Computed values

When monoclinic In15CuSb8P8 (No. 5) is calculated with r2SCAN+rVV10, the shear modulus is 20 GPa and the E is 54 GPa.
We ran r²SCAN on cubic Ge32PSe31 (No. 221) and found that its volume per atom is 22 Å^3/atom.